Simulation summary

## Sc3Zr2N4 in R-3m, #166, (10-11) face, slab thickness = 8.3 Å
GGA-PBEsol results
electronic density of states near the Fermi level (within about 0.2 eV): 0.622 states/eV per atom

## fluorite protactinium(IV) oxide, (1 1 0) face, slab thickness = 5.7 Å
HISS results
electronic density of states near the Fermi level (within about 0.2 eV): 0.533 states/eV per atom

## MgRh2 in P63/mmc, #194, (10-10) face, slab thickness = 8.8 Å
HSE12 results
electronic density of states near the Fermi level (within about 0.2 eV): 0.451 states/eV per atom

## YIr2GaSi in P4/nmm, #129, (1 0 0) face, slab thickness = 8.1 Å
r²SCAN results
electronic density of states near the Fermi level (within about 0.2 eV): 0.588 states/eV per atom

## PtAg in Pmmn, #59, (0 1 0) face, slab thickness = 4.7 Å
rMS-RPBEl results
electronic density of states near the Fermi level (within about 0.2 eV): 0.702 states/eV per atom

## Pt2PdTe6, (11-20) film, about 10 Å thick ({10-10} on the underlying hexagonal axes), with S for the outermost Te
HSE results
electronic density of states near the Fermi level (within about 0.2 eV): 0.303 states/eV per atom

## Mn2Fe3Pd in C2/m, #12, (0 1 0) face, slab thickness = 7.0 Å
r²SCAN results
electronic density of states near the Fermi level (within about 0.2 eV): 0.740 states/eV per atom
spin polarization P close to the Fermi level: -54.43 %
max. atomic spin moment m_s: 3.949 μ_B

## Ba2CaFeO6 in Fm-3m, #225, (1 1 0) face, slab thickness = 11.5 Å
BEEF-vdW results
electronic density of states near the Fermi level (within about 0.2 eV): 0.415 states/eV per atom
spin polarization P close to the Fermi level: -98.01 %
max. atomic spin moment m_s: 2.279 μ_B